Simulation summary

Be3(AsO4)2·2H2O in C2/c, no. 15 was studied in r2SCAN, where its electron effective mass equals 0.56 m_e.
Within r²SCAN+rVV10, TiHTeI in R3m, no. 160 is found to have an electron density-of-states effective mass of 3.4 m_e, an effective DOS N_c (T = 300 K) of 1.6e+20 cm⁻³, an energy offset of the second conduction band from the first of 0.43 eV, an effective mass of holes of 0.87 m_e, a density of states effective mass of holes of 2.7 m_e and a VB effective density of states at 300 K of 1.1e+20 cm⁻³.
Within r²SCAN+rVV10 shifted to the HSE06 gap, NaClF6 in C2/m, no. 12 is found to have a n_∞ of 1.85, a high-frequency relative permittivity of 3.41, a refractive index n (λ = 589 nm) of 1.93, a double refraction at long wavelengths of 0.079, a birefringence Δn at 589 nm of 0.098 and a V-number of 14.
PbInS2Br in P21/m, no. 11 was studied in r²SCAN+rVV10, where its electron effective mass equals 0.45 m_e.
Within HSE06, Rb2NaCmF6 in I4/m, no. 87 is found to have a theoretical E_g of 6.09 eV.
Within r2SCAN, Na2Pb(BO3)2 in R-3, no. 148 is found to have a splitting of the top two valence bands of 0.02 eV.
Within r2SCAN, YMnFeP2 in I-4m2, no. 119 is found to have an iron electric field gradient (V_zz) of 1.63 ×10²¹ V/m², an asymmetry parameter of the electric field gradient at Fe of 0.99, a phosphorus electric field gradient (V_zz) of 5.56 ×10²¹ V/m² and an asymmetry parameter of the electric field gradient at P of 0.41.
Within r2SCAN, Rh4InGa3 in I4/mmm, no. 139 is found to have a Rh–Ga nearest-neighbor distance of 2.59 Å and a Rh–In nearest-neighbor distance of 2.71 Å.